{"compound": "Cl diffusion along the coincident-site Mo(110)/TaN(0001) heterointerface (Ta-terminated, WC-type TaN)", "system": "lattices matched 15:14 by surface cells, in-plane rotation 0.4°, TaN lattice strained to fit by 1.4% and -0.7%", "method": "DFT (r2SCAN)", "remark": "this method missed its lab check; an idealized interface", "energy of the substitutional Cl above the most stable state of Cl there [eV]": 0.00, "energy of the Cl interstitial or interstitialcy above the most stable state of Cl there [eV]": 0.76}
{"compound": "migration of Cl atoms through the bulk tungsten lattice", "method": "DFT-PBEsol", "remark": "the same calculation in r2SCAN missed its lab check", "energy of the substitutional Cl above the most stable state of Cl there [eV]": 0.00, "energy of the pair of substitutional Cl and a vacancy on W sites above the most stable state of Cl there [eV]": 1.98, "energy of the Cl interstitial or interstitialcy above the most stable state of Cl there [eV]": 3.94}
{"compound": "Cl grain-boundary diffusion in fcc Cu along the Σ5 (210)[001] symmetric tilt boundary", "method": "RPBE", "remark": "the same calculation in r2SCAN missed its lab check", "energy of the substitutional Cl above the most stable state of Cl there [eV]": 0.18, "energy of the pair of substitutional Cl and a vacancy on Cu sites above the most stable state of Cl there [eV]": 0.00, "energy of the Cl interstitial or interstitialcy above the most stable state of Cl there [eV]": 0.31}